Calculated properties

compound  space group  system  functional  calculated band gap [eV]
V₃C(010) slab  Pnma  thickness t = 16.4 Å  HISS  0.00
Pb₂SnSTe₂(11-20) slab  P3m1  thickness t = 8.8 Å  PBEsol  0.83
Pt2Co3Ni2Al7  P2/m  -  HSE12  0.00
K₂CdGeSe₄(100) slab  I-4  thickness t = 11.3 Å  r2SCAN  2.01
Ir₄Rh₅(110) slab  I4/mmm  thickness t = 11.4 Å  PBEsol  0.00
Ba₂Fe₃CuGa₁₀  Cm  -  HSE06  0.00
CaCu₂SiSe₃Te  Cm  -  HSE06  2.21
Ca3Cu7Zn2  R-3m  -  PBEsol  0.00
Li₂CdSiSe₂STe  Cm  -  HSE06  2.64
MgLaSn  Fmmm  -  vdW-DF-C09  0.00
Ca2Mg3Au2Ga  Cm  -  HSE06  0.00
CaGa₂SnO₆  R-3  -  HSE06  4.97